Computed values

Q: What does HISS give for hydrogen interstitial (H_i) in a-InGaZnO4 quenched at a rate of 270 K/ps (remark: a learned potential made the glass; not checked against measurements; some of its traps are shallow in r2SCAN, and may ionise in a larger cell)?
A: The standard deviation over sites of the transition level (+1/-1, after any downhill hop at each charge) is 0.25 eV.

Task: estimate the r2SCAN on r2SCAN+rVV10 geometries result for the reaction In-O + H2 → In-H + H-O of one molecule with one In-O bond in In2O3 glass (one typical reaction site, bond length 2.23 Å, first shell of the attacked In: 6 O, of the leaving O: 4 In at 101°, 103° and 114° to the bond) (remark: barely checked against measurements; a learned potential made the glass; probably about 0.2 eV too low, to judge by coupled cluster on molecules; the search is unsure in glasses with a metal; reducing the cations instead may be far more favourable).
Answer: transition-state energy (relative to the free gas and the empty glass) 1.88 eV

Q: What does r2SCAN give for an O atom (bonded to 2 In and 1 Ga; to 3 In and 1 Ga without the defect; 3.43 Å from the defect) at interstitial H (charge -1; as a hydroxyl; nearest metals Zn at 2.6 Å, In at 2.7 Å, Ga at 2.8 Å, Zn at 2.8 Å and In at 2.8 Å) in amorphous InGaZnO_x (In/Ga/Zn molar ratio 5/1/6) (remark: not checked against measurements; a learned potential made the glass; it may ionize in a larger cell; metals trap two of the electrons, and in HSE06 such forms are almost never as stable as charge +1; without the cell's charged background, about 0.2 eV higher per unit of positive charge; with the core hole its sign may differ)?
A: The initial-state O 1s binding-energy shift (relative to its element's mean in the defect-free film) is 0.06 eV and the initial-state O 1s binding-energy shift (relative to the same atom without the defect) is -0.33 eV.

Q: What does DD-r2SCAN give for Ca on Hf's site next to S on O's site in monoclinic HfO2 in P21/c (in its lowest form at each charge) (remark: its two charges lie on unlike sites or axes; not checked against measurements)?
A: The transition level above valence band (+2/0) is 2.31 eV, the pressure coefficient of the transition level's height above the valence band (+2/0) is 9 meV/GPa and the pressure coefficient of the transition level's depth below the conduction band (+2/0) is -1 meV/GPa.

Task: estimate the HSE06 result for an O vacancy near the interface of HfO2/SiO2 on Si(001) (model 2) (2.0 Å into the amorphous HfO2 from interface 3, the second interface of SiO2 with HfO2, at a site bonded to 3 Hf) (remark: one site in one model).
Answer: net spin moment (charge state 0) 0.00 μB and shortest distance across the vacancy, Hf-Hf (charge state 0) 3.30 Å

Q: What does PBEsol give for the band of the Si-O stretch of OH bonded to Al and Si (one mode per cell) at the reacting site after the step O-SiMe3* + AlMe3 → O-AlMe2* + SiMe4 (earlier: SiMe3(NMe2) binds at O-H and loses NMe2 as HNMe2) on α-cristobalite SiO2(101) with 4.9 single silanols per nm² (1.6 nm² cell) (remark: such values missed their lab check in r2SCAN+rVV10; the product may have lower forms; less sure, as it couples to atoms that were held)?
A: The harmonic wavenumber is 812 cm-1.

Task: estimate the r2SCAN+rVV10//rev-vdW-DF2 result for Ir(Me-amd)(CO)2* → Ir(CH3NC(CH3)NCH2)(CO)2* + H* over Ir(111) at 7.4 preadsorbed O per nm² (1.61 nm² cell, Me-amd: N,N'-dimethylacetamidinate) (remark: the same calculation in rev-vdW-DF2 missed its lab check on clean surfaces' barriers).
Answer: activation barrier from the adsorbed reactant 0.77 eV, energy of the transition state relative to the gas-phase reactant -2.23 eV and energy of the transition state less that on the clean surface, both relative to the gas 1.33 eV

Q: What does PBEsol on r2SCAN geometries give for Ga-site As at the (111) ISF in GaN in F-43m, No. 216 (net charge 0 e) (remark: not checked against measurements; a lower structure may be missing)?
A: The segregation energy (on the site near the fault that is lowest in r2SCAN, but not in this method, negative if bound) is -0.049 eV.

Task: estimate the r2SCAN result for a carbon–boron defect pair (C_{i}–B_{Si}) in 4H-SiC (minimum-energy configuration at every charge state) (remark: not checked against measurements).
Answer: relaxation volume (charge +1, Fermi level at the valence band top) 2.3 Å³, relaxation volume (charge +1, Fermi level at the conduction band bottom) 2.7 Å³, slope of the formation energy with tensile biaxial strain in the (001) plane (charge +1, Fermi level at the valence band top) -127 meV/%, slope of the formation energy with tensile strain under uniaxial stress along [100] (charge +1, Fermi level at the valence band top, minimum over orientations) -113 meV/% and slope of the formation energy with tensile strain under uniaxial stress along [100] (charge +1, Fermi level at the valence band top, maximum over orientations) 74 meV/%

Q: What does HSE06 give for a phosphorus–aluminum defect pair (P_{Si}–Al_{Si}) in zircon-type HfSiO4 (minimum-energy configuration at every charge state) (remark: not checked against measurements)?
A: The relaxation volume (charge +1, Fermi level at the valence band top) is 3.5 Å³ and the relaxation volume (charge +1, Fermi level at the conduction band bottom) is 7.5 Å³.

Task: estimate the r2SCAN result for an In atom (neighbours O at 2.11, 2.19, 2.19, 2.24, 2.24, 2.38 and 2.51 Å; nearest metal Ga at 3.19 Å; 3.24 Å from the defect) at interstitial H (charge +1; as a hydroxyl; nearest metals Ga at 2.3 Å, Ga at 2.4 Å, In at 2.5 Å, Ga at 3.0 Å and In at 3.0 Å) in a-InGaO (In:Ga = 1:2) (remark: such values missed their lab check, which had only other elements; a learned potential made the glass).
Answer: quadrupole coupling C_Q of ¹¹⁵In 265 MHz and field-gradient asymmetry η 0.44

Task: estimate the r2SCAN result for Li_i in amorphous Ni55W45 (inserted into the largest voids, then relaxed, average over sites) (remark: a learned potential made the glass).
Answer: Bader charge of Li (at the easiest hop's saddle) 0.80 e, Bader volume of Li (at the easiest hop's saddle) 2.5 Å³, magnetic moment of Li (at the easiest hop's saddle) 0 μB and distance from Li to its nearest atom (at the easiest hop's saddle) 2.11 Å

Q: What does HISS give for oxygen vacancy with incorporated nitrogen near the interface between amorphous Al2O3 and the amorphous In3GaZn2O8 beneath it (at a depth of 0.4 Å in amorphous Al2O3 from interface 2) (remark: one site in one model; shallow levels aren't counted; includes a wider rearrangement of the stack; a more oxidized form may be more stable)?
A: The stable charge with the Fermi level at the VBM of amorphous In3GaZn2O8 is 5 e.

Task: estimate the r2SCAN+rVV10//rev-vdW-DF2 result for the reaction N2H4* → 2 NH2* on Rh(211) precovered with 1.7 (MeCp) per nm² (1.78 nm² cell) (remark: the same calculation in rev-vdW-DF2 missed its lab check on clean surfaces' barriers; the layer has a lower arrangement that the search missed; any barrier to entering the layer is left out; the slab's lower magnetic state isn't used).
Answer: energy of the transition state relative to the gas-phase reactant -1.19 eV

Task: estimate the r2SCAN with HSE06 band edges + a polaron self-interaction correction result for Cu on Zn's site in zinc-blende ZnS in F-43m (remark: such peaks were too low in GaN; this method missed its lab check on levels).
Answer: emission peak if radiative (electron capture at charge 0) 1.61 eV

Task: estimate the PBEsol result for the band of the antisymmetric N-C stretch of CH3 bonded to N (mixed with the rock of CH3 bonded to N; the lower in wavenumber of 2 such; one mode per cell) at the reacting site after the step Hf(NMe2)4 → Hf(NMe2)3* + NMe2* on Ru(0001), with a quarter layer of O in hcp hollows (2×2) (1.0 nm² cell) (remark: the product may have lower forms).
Answer: mean length of the stretching bonds 1.468 Å